Formula; Space group; System; Functional; Remark; Result
H₂S/hydroxylated m-ZrO₂(1̄11), bridging OH density 4.5 nm⁻²; -; coverage 0.75 per nm², intact; r2SCAN+rVV10; at best metastable, as a reacted form is lower in r2SCAN+rVV10; "deformation energy of the surface 0.09 eV; distortion energy of the adsorbate, E_dist,ads 0.01 eV; adsorbate-surface interaction energy E_int at the adsorbed geometry -0.82 eV; nonlocal dispersion contribution to the adsorption energy -0.19 eV; ZPE change on adsorption 0.08 eV; maximum harmonic frequency of the adsorbate 2672 cm-1"
tantalum(III) nitride (TaN); Fm3̄m; in tension along [110], other stresses relaxed; r2SCAN; in r2SCAN the structure is unstable, or nearly so, even before it's strained; "true stress at 1% elongation 1.62 GPa; true stress at 2.5% elongation 4.47 GPa; true stress at 5% elongation 7.98 GPa; true stress at 6.2% elongation 9.40 GPa; true stress at 6.9% elongation 9.50 GPa; true stress at 7.2% elongation 9.33 GPa"
reaction Ru(C2H5)Cp(CO)2* + O* → Ru(C2H5)Cp(CO)* + CO2* on Ru(0001); -; -; r2SCAN+rVV10//rev-vdW-DF2; this method puts whole depositions too far uphill; energy of reaction with all species adsorbed separately 0.79 eV
a-InGaZnO₄ at a low density of 4.75 g/cm³; -; "O atom (bonded to 1 In, 1 Ga and 1 Zn; 3.20 Å from the defect) at an O vacancy holding one H (charge -1; as H on metal; the missing O was bonded to 1 Ga and 3 Zn; nearest metals Ga at 1.7 Å, Zn at 1.8 Å, Zn at 2.1 Å, Ga at 3.7 Å and In at 3.7 Å)"; r2SCAN; "such values missed their lab check; a learned potential made the glass; it may ionize in a larger cell; metals trap two of the electrons, and in HSE06 such forms are almost never as stable as charge +1"; "¹⁷O QCC (C_Q) 5.34 MHz; EFG asymmetry parameter η 0.22"
NaCl-type GaN with 8.33% Ca and 8.33% Ge substitution on the cation sublattice; -; stress-free, one quasi-random Ga40Ca4Ge4N48 cell; r2SCAN+rVV10; this method missed its lab check; energy relative to the wurtzite phase 702.3 meV per formula unit
Si₃H₈* + Br* → SiH₃SiH₂SiH₂* + HBr* on the Si-terminated C49-TiSi₂(021) surface (lattice parameters a < c < b); -; -; harmonic transition-state theory on rev-vdW-DF2; "this method missed its lab check on barriers; an adsorbate has partly split"; "log10 of the forward reaction rate per site in s⁻¹ at unit coverages and 200 °C 0.1; log10 of the forward reaction rate per site in s⁻¹ at unit coverages and 300 °C 2.6; log10 of the forward reaction rate per site in s⁻¹ at unit coverages and 400 °C 4.2"
(OH + H)/Ge(100)-(2×1) with one pair on every dimer and all pairs oriented alike along the row; -; band of the Ge-H stretch of GeH bonded to three Ge (one mode per cell) at the reacting site before the step O-H* + MoO2Cl2 → O-MoO2Cl* + HCl, 1.3 nm² cell; rev-vdW-DF2; -; harmonic frequency 1977 cm-1
Mo(110) (bare) against a-Si₃N₄ terminated by NH₂ at 4.3 per nm² and NH at 4.3 per nm²; -; "initial uptake of tricarbonyl(cycloheptatriene)molybdenum after the inhibitor 3-hexyne (100 Pa; a full layer wherever it stays), precursor at 10 Pa"; transition-state theory on rev-vdW-DF2//r2SCAN+rVV10 (no better than guessing on published processes); "this method missed its lab check on sticking probabilities; first steps on ideal surfaces, not a film's selectivity; one patch of a glass that a learned potential made; the slab has a lower form; this approach missed its lab check on selectivity; uptake on Mo(110) is rough"; "lg of the substrate-to-substrate uptake rate ratio, Mo(110) divided by Si₃N₄, T = 150 °C -14.4; lg of the substrate-to-substrate uptake rate ratio, Mo(110) divided by Si₃N₄, T = 250 °C -12.2; lg of the substrate-to-substrate uptake rate ratio, Mo(110) divided by Si₃N₄, T = 350 °C -10.6"
clean tungsten (110) versus OH-terminated amorphous SiO₂ (4.1 OH/nm²); -; "initial uptake of (cyclopentadienyl)tris(dimethylamido)hafnium after the inhibitor aniline (100 Pa; a layer with a one-molecule gap in each cell wherever it stays), precursor at 10 Pa"; transition-state theory on rev-vdW-DF2//r2SCAN+rVV10 (no better than guessing on published processes); "this method missed its lab check on sticking probabilities; first steps on ideal surfaces, not a film's selectivity; one patch of a glass that a learned potential made; the slab has a lower form; this approach missed its lab check on selectivity; uptake on W(110) may be too high"; "lg of the substrate-to-substrate uptake rate ratio, W(110) divided by SiO₂, T = 150 °C 0.0; lg of the substrate-to-substrate uptake rate ratio, W(110) divided by SiO₂, T = 250 °C 0.0; lg of the substrate-to-substrate uptake rate ratio, W(110) divided by SiO₂, T = 350 °C -0.4"
one Al atom on free-standing single-layer h-BN from which one hexagonal ring of six atoms is removed; -; -; rev-vdW-DF2 on r2SCAN+rVV10 geometries; the same calculation in r2SCAN+rVV10 missed its lab check; "depth of the deepest binding site below the free-atom energy (positive if bound) 5.38 eV; ΔE_min (ref. adatom on pristine sheet) -5.06 eV"
bare W(110); -; full inhibitor layer of CF3COOH (bound by CF3COOH → C2OF3* + O* + ½ H2), 1.48 nm² cell, 3.4 molecules per nm²; r2SCAN+rVV10; "this method missed its lab check on layers' densities and losses; the first product reacted further"; "total reaction energy of the layer divided by its number of molecules -4.19 eV; reaction energy of putting back the most weakly held molecule -3.62 eV"
S-site C in free-standing GaS single layer; -; -; r2SCAN+rVV10; such values missed their lab check; "(0/-) CTL above the VBM 1.44 eV; (0/-) CTL below the CBM 1.37 eV; absolute (0/-1) transition level (vacuum level = 0) -5.05 eV; (-/2-) CTL above the VBM 3.44 eV; (-/2-) CTL below the CBM -0.63 eV; absolute (-1/-2) transition level (vacuum level = 0) -3.06 eV"
gaseous ICl3; -; name: iodine trichloride; CCSD(T)//ωB97X-D3(BJ); not checked against measurements; "ionisation energy (vertical) 10.30 eV; adiabatic ionization energy (AIE) including structural rearrangement of the cation 9.61 eV; electron affinity (vertical) 2.39 eV; EA (adiabatic) 3.61 eV; anion VDE 4.32 eV"
SiBrN(CH₃)₂* dissociation to N(CH₃)₂* + SiBr* on TaSi₂(101̄2)-Si; -; -; harmonic transition-state theory on optB88-vdW//rev-vdW-DF2; the same calculation in rev-vdW-DF2 missed its lab check on barriers; "log10(k1/s⁻¹), forward step, T = 200 °C 8.9; log10(k1/s⁻¹), forward step, T = 300 °C 9.6; log10(k1/s⁻¹), forward step, T = 400 °C 10.2; 300 °C reverse rate constant per site at unit coverages, log10(k/s⁻¹) 7.8"
amorphous SiO₂ with a surface OH density of 4.1 nm⁻²; -; "band of the C-H stretch of CH2 bonded to C and N (the higher in wavenumber of 2 such; one mode per cell) at the reacting site after the step O-H* + O-Hf(NEtMe)3* → (O)2Hf(NEtMe)2* + HNEtMe (earlier: Hf(NEtMe)4 binds at O-H and loses NEtMe as HNEtMe), 1.5 nm² cell"; PBEsol; "not checked against measurements; one small patch, and a learned potential made the glass; the product may have lower forms"; IIR per cell (E ⊥ surface) 0.5 km/mol
aqueous-phase deprotonation reaction [Fe(C₆H₅N₃)(H₂O)₅]²⁺ → [Fe(C₆H₄N₃)(H₂O)₅]⁺ + H⁺; -; ligand, in any protonation state: benzotriazole; PBE0-D3(BJ)/SMD//B3LYP-D4 with 12 explicit outer waters; "the same calculation in ωB97M-V/SMD missed its lab check; the method's mean absolute error on like measurements is 2.2 log units"; acidity constant pK_a at 25 °C 3.0
lead zirconium oxide (PbZrO₃); Pbam; Er-on-Zr substitution, with the pure elements as reservoirs; HSE06; "a hybrid suits this metal reservoir poorly; the guest's 4f shell is frozen; not checked against measurements"; "defect formation energy E^f for a mid-gap Fermi level 1.08 eV; most stable charge state with the Fermi level at midgap -1 e; E_form at the VBM (q = -1) 3.02 eV"
the gas-phase silylation Pt(CH3)2(cod) + SiH4 → Pt(SiH3)(CH3)(cod) + CH4; -; cod: 1,5-cyclooctadiene; PBE0-D3(BJ)//ωB97X-D3(BJ); not checked against measurements; 298 K reaction enthalpy -98.5 kJ mol⁻¹
amorphous Al2O3 between TaN(001) electrodes with 4.8 more O per nm²; -; mean line of the regular N atoms inside the electrode in a stack; PBEsol on r2SCAN geometries; "one small model of the interface; the stack has a lower, rebuilt form"; standard deviation of the initial-state N 1s core-level shift across atoms 0.10 eV
Ge + Pb system (two neutral atoms in free space); -; lowest electronic state found, head-on collision, by centre-of-mass energy; scalar-relativistic CCSD(T); not checked against measurements; distance of closest approach at 300 eV 0.935 angstrom
SiMe4 adsorbed on bare α-Al2O3(0001); -; coverage 0.73 per nm², intact; r2SCAN+rVV10; not checked against measurements; adsorption energy (negative if bound) -0.80 eV
Si substituting for Al at the coincidence interface of Al-terminated θ-CuAl2(001) with O-terminated α-quartz SiO2(0001); -; one solute atom per 1.08 nm², matched at 3:5 surface cells, rotated by 15°, SiO2 strained by 3.5% and -0.4%; r2SCAN; "not checked against measurements; an idealized interface, with no sites tried inside the SiO2; the partner has distorted; the fracture surfaces are metastable; the conductor would break within itself first; the bare oxygen-rich face may have a lower form"; substitutional-solute segregation energy to the CuAl₂ fracture surface from bulk CuAl₂ (negative for favorable segregation) -0.28 eV
Gd-doped polar orthorhombic HfO₂ (Pca2₁) with Gd on 6.25% of cation sites and charge-compensating vacancies on 1.56% of O sites; -; (001) film at -3% biaxial strain, one quasi-random Hf30Gd2O63 cell, single domain, axis 1 the long one and 3 along the polarization as counted from fluorite; PBEsol; not checked against measurements; "piezoelectric tensor component e31 -0.49 C/m²; piezoelectric tensor component e32 -1.58 C/m²; piezoelectric tensor component e15 0.09 C/m²; piezoelectric tensor component e24 0.86 C/m²"
gallium mononitride (GaN); P6₃mc; Ga-site Mn at a c-type TSD, Burgers vector [0001], line along [0001], lowest core structure found, one defect per 10.4 Å of line; r2SCAN; not checked against measurements; "(+1/0) transition level above the bulk valence band maximum for the defect at the dislocation core 1.55 eV; (0/-1) transition level above the bulk valence band maximum for the defect at the dislocation core 1.89 eV; Fermi level above the bulk VBM at which the defect in the bulk changes between charge states +2 and +1 0.42 eV; Fermi level above the bulk VBM at which the defect in the bulk changes between charge states +1 and 0 0.80 eV; Fermi level above the bulk VBM at which the defect in the bulk changes between charge states 0 and -1 1.42 eV"